Computed values

At the r2SCAN level, CrSnSeF₂ [P4/mmm, tetragonal] shows a magnetisation μ_0M of 0.51 T and a spin polarization P at the Fermi energy of 94 %. According to r²SCAN+rVV10, Pu₂NSCl₂ [Pmc2₁, orthorhombic] has a magnetisation μ_0M of 0.77 T. At the r2SCAN level, Zr12In3Bi [Pmmm] shows a magnetisation μ_0M of 0.078 T and a spin polarization P at the Fermi energy of 25 %. According to r2SCAN, CeCuCd [P-62m] has a magnetisation μ_0M of 0.22 T and a spin polarization P at the Fermi energy of 24 %. At the r2SCAN level, VMnCo₄Si₂ [R3̄m, rhombohedral] shows a magnetisation μ_0M of 1.05 T and a spin polarization P at the Fermi energy of 100 %. According to r2SCAN, Hf2Ni9Cu [P4/mmm] has a magnetisation μ_0M of 0.15 T and a spin polarization P at the Fermi energy of -52 %. According to r2SCAN, Fe4GaGe3 [R3] has a magnetisation μ_0M of 0.86 T and a spin polarization P at the Fermi energy of -40 %. According to r2SCAN, Ti₃Ni₂RhGa₃ [P6̄2m, hexagonal] has a magnetisation μ_0M of 0.14 T and a spin polarization P at the Fermi energy of 35 %.